{"compound": "NbS4Ti", "space_group": "C2/m", "method": "r2SCAN+rVV10", "E_form [eV atom⁻¹]": -1.35}
{"compound": "KLa9O26Si6", "space_group": "P3", "method": "r2SCAN", "E_form [eV atom⁻¹]": -3.53}
{"compound": "Cu2F8LaNa", "space_group": "I422", "method": "r2SCAN", "E_form [eV atom⁻¹]": -2.91}
{"compound": "InNa4O8Y3", "space_group": "R-3m", "method": "r2SCAN", "E_form [eV atom⁻¹]": -2.73}